First-principles data

trigonal TaMo₃S₅Se₃ (space group #156) / PBEsol (remark: doubtful) / maximum atom-resolved spin moment: 0.000 μ_B
rhombohedral TiCrCN (space group #160) / HSE06 (remark: not the ground state) / calculated band-gap energy: 0.00 eV
chalcopyrite MgSiN₂ (space group #122), (110) slab, 4.9 Å film / AM05 (remark: doubtful: it includes the strain energy of another functional's geometry) / E_surf: 2.09 J m⁻²
orthorhombic iridium nickel germanide IrNiGe₂ (space group #31) / LDA (remark: doubtful: it includes the strain energy of another functional's geometry) / formation energy from the elements: -0.36 eV atom⁻¹
2H-PbI₂, nanosheet, 1 layer / HSE06@PBE / calculated band-gap energy: 3.26 eV; vs experimental value: bulk PbI2 (P-3m1): band gap 2.6 eV (300 K)
monoclinic hafnium tungsten oxide HfWO₅ (space group #5), neutral vacant oxygen site (next to 2 W), 28-atom cell / r²SCAN / mean outward relaxation of the nearest neighbours around the defect: 0.288 Å / maximum host-atom displacement: 0.328 Å
Mg4AlSb (space group R-3m), neutral Mg interstitial, 24-atom cell, from the pure elements / BLYP / formation energy: 0.90 eV
rhombohedral ordered InP₀.₅As₀.₅ (space group #160), (112̄0) slab, 8.6 Å film / PBE+D3(BJ) (remark: doubtful: it includes the strain energy of another functional's geometry) / E_surf: 0.68 J m⁻²
orthorhombic vanadium cobalt silicide VCoSi (space group #62), (100) slab, 8.9 Å film / WC / calculated band-gap energy: 0.00 eV
In2GaAl2P5 (space group R3m), (11-20) surface, 8.0 Å film / HSE06+D3(BJ) / conduction band minimum below the vacuum level: 3.81 eV
orthorhombic NbAl intermetallic (space group #65), (010) slab, 12.9 Å film / PBEsol / E_vac − E_F: 4.19 eV
antifluorite Li₂O, (110) slab, 11.5 Å film / HSE06@PBE / calculated minimum direct energy gap: 4.853 eV
V5B2Si (space group I4/mcm), C substituting for B, 25% C / rSCAN / N(E) within ~0.4 eV of E_F: 0.341 states/eV per atom
xenotime-type LuPO₄, neutral phosphorus antisite on the lutetium site, 36-atom cell / PBEsol / mean outward relaxation of the nearest neighbours around the defect: 0.008 Å / maximum host-atom displacement: 0.276 Å
beta-CsCrCl₃, (100) slab, 12.4 Å film / LDA (remark: not the ground state) / ionisation energy: 3.31 eV
rhombohedral lutetium bismuth aluminum oxide LuBiAl₂O₆ (space group #146) / PBEsol / formation energy from the elements: -2.67 eV atom⁻¹